Calculated properties

Task: estimate the PET-OMat-S (machine-learned potential) result for cubic HfPtNiGa (F-43m) (remark: doubtful: the cell is unstable against strain in DFT).
Answer: C11 165.9 GPa, C12 171.9 GPa and C44 -98.60 GPa

Task: estimate the r²SCAN result for trigonal BaSbAsO6 (P312) (at 4 GPa).
Answer: calculated Eg 4.09 eV